1. amorphous gallium zinc oxide with an atomic Ga:Zn ratio of 1:2, 84 O atoms, non-defective cell, melt-quench realization 6: r2SCAN with semicore states (remark: such values missed their lab check; a learned potential made the glass) mean absolute ¹⁷O NQCC (C_Q) over all O nuclei 3.64 MHz, mean absolute ¹⁷O quadrupolar coupling constant C_Q over the 42 sites coordinated by 3 metal atoms 4.68 MHz, mean absolute ¹⁷O quadrupolar coupling constant C_Q over the 42 sites coordinated by 4 metal atoms 2.60 MHz
2. non-crystalline In–Ga–Zn oxide with [In]:[Ga]:[Zn] = 2:3:1, 102 O atoms, non-defective cell, melt-quench realization 8: LAK on r2SCAN geometries (remark: such values missed their lab check; a learned potential made the glass) mean absolute ¹⁷O NQCC (C_Q) over all O nuclei 3.97 MHz, mean absolute ¹⁷O quadrupolar coupling constant C_Q over the 63 sites coordinated by 3 metal atoms 4.70 MHz, mean absolute ¹⁷O quadrupolar coupling constant C_Q over the 39 sites coordinated by 4 metal atoms 2.80 MHz
3. non-crystalline In–Ga–Zn oxide with [In]:[Ga]:[Zn] = 1:1:2, 90 O atoms, non-defective cell, melt-quench realization 7: r2SCAN with semicore states (remark: such values missed their lab check; a learned potential made the glass) mean absolute ¹⁷O NQCC (C_Q) over all O nuclei 3.54 MHz, mean absolute ¹⁷O quadrupolar coupling constant C_Q over the 40 sites coordinated by 3 metal atoms 4.83 MHz, mean absolute ¹⁷O quadrupolar coupling constant C_Q over the 49 sites coordinated by 4 metal atoms 2.47 MHz
4. amorphous indium zinc oxide with an atomic In:Zn ratio of 1:5, no defects: r2SCAN with semicore states (remark: such values missed their lab check; a learned potential made the glass) average magnitude of the ¹⁷O quadrupole coupling constant C_Q (mean of 6 melt-quenched structures) 2.41 MHz, minimum over 6 quenched structures of the average absolute quadrupolar coupling C_Q for ¹⁷O 2.31 MHz, average magnitude of the ¹⁷O quadrupole coupling constant C_Q, highest of 6 melt-quenched structures 2.54 MHz, 1σ scatter of the mean absolute C_Q = e²qQ/h of ¹⁷O over 6 quenched samples 0.08 MHz, mean size of the quadrupole coupling C_Q of ⁶⁷Zn, mean over 6 quenched samples 20.7 MHz, mean size of the quadrupole coupling C_Q of ⁶⁷Zn, lowest of 6 quenched samples 19.6 MHz